Computed values

1. orthorhombic BaMg2O3 (Immm, No. 71): r2SCAN volume 13.2 Å³ per atom
2. monoclinic TlBiF4 (P21/m, No. 11): PBE0 volume 16.9 Å³ per atom
3. trigonal CaLa2In3 (P-3m1, No. 164): r2SCAN+rVV10 volume 29.7 Å³ per atom
4. tetragonal Sr3Al2O6 (I4/mmm, No. 139): PBE0 volume 12.8 Å³ per atom
5. trigonal TlPb2Se3 (P-3m1, No. 164): r2SCAN+rVV10 volume 28.3 Å³ per atom
6. PrCuCd (P-62m): r2SCAN volume 22.6 Å³ per atom
7. Sr3Rh(CN)3 (P63/m): r2SCAN volume 18.5 Å³ per atom
8. orthorhombic ordered InAs0.25P0.75 (Amm2, No. 38): r2SCAN+rVV10 volume 26.1 Å³ per atom
9. Ta5W4 (I4/mmm): r2SCAN volume 17.0 Å³ per atom
10. cubic AgBC4N4 (P-43m, No. 215): r2SCAN+rVV10 volume 18.7 Å³ per atom
11. CaMg8Cu4 (I4/mmm): r2SCAN volume 18.8 Å³ per atom
12. orthorhombic In3PTe3 (Pmn21, No. 31): r2SCAN volume 33.5 Å³ per atom